We ran MACE-MPA-0 (machine-learned potential) on BaSnZr2O6 (barium tin zirconium oxide) (P4/mmm, #123) and found that its lowest optical phonon frequency at Γ (imaginary shown as negative) is -151.3 cm-1.
We ran r²SCAN on intermetallic Rh2Ni3Al10 (P4/mmm, #123) ((001) biaxial strain, ε = +3%) and found that its D(E) averaged from about 0.4 eV below to about 0.4 eV above EF is 0.366 states/eV per atom.